| compound | space group | case | functional | remark | result |
|---|---|---|---|---|---|
| Ga3PAsSb | P3m1, No. 156 | - | MACE-MPA-0 (machine-learned potential) | - | elastic stiffness constant C44 27.57 GPa; polycrystalline Poisson's ratio ν (Hill average) 0.281; Vickers hardness HV from an empirical formula 4.499 GPa; longitudinal acoustic velocity (polycrystalline average) 4.468 km/s; transverse sound velocity vt of the polycrystalline aggregate 2.466 km/s; Debye temperature ΘD from the average sound velocity 281.0 K |
| ordered Al0.2Sc0.8N | R-3m, No. 166 | - | PET-OMat-S (machine-learned potential) | - | elastic stiffness constant C44 131.3 GPa; polycrystalline Poisson's ratio ν (Hill average) 0.217; longitudinal acoustic velocity (polycrystalline average) 9.561 km/s; transverse sound velocity vt of the polycrystalline aggregate 5.751 km/s; Debye temperature ΘD from the average sound velocity 853.6 K |
| ordered Hf0.8Ti0.2N | R-3m, No. 166 | - | SevenNet-l3i5 (machine-learned potential) | - | elastic stiffness constant C44 143.1 GPa; polycrystalline Poisson's ratio ν (Hill average) 0.303; longitudinal acoustic velocity (polycrystalline average) 5.846 km/s; transverse sound velocity vt of the polycrystalline aggregate 3.110 km/s; Debye temperature ΘD from the average sound velocity 460.8 K |
| LiCd | Pm-3m | at 1 GPa | r²SCAN | - | elastic stiffness constant C44 40.58 GPa; polycrystalline Poisson's ratio ν (Hill average) 0.266 |
| HgMnS2 | P3m1 | - | DFT-LDA | not the ground state | elastic stiffness constant C44 11.70 GPa; largest on-site spin moment 4.649 Bohr magnetons |
| L12 La3In | Pm-3m, No. 221 | - | r²SCAN | - | elastic stiffness constant C44 22.64 GPa; polycrystalline Poisson's ratio ν (Hill average) 0.288; longitudinal acoustic velocity (polycrystalline average) 3.090 km/s; transverse sound velocity vt of the polycrystalline aggregate 1.685 km/s; Debye temperature ΘD from the average sound velocity 175.0 K |
| K2PdF4 | I4/mmm, No. 139 | - | MACE-MPA-0 (machine-learned potential) | - | elastic stiffness constant C44 14.46 GPa |
| CuPt-type In0.5Ga0.5As | - | - | GGA-PBEsol | - | elastic stiffness constant C44 28.97 GPa |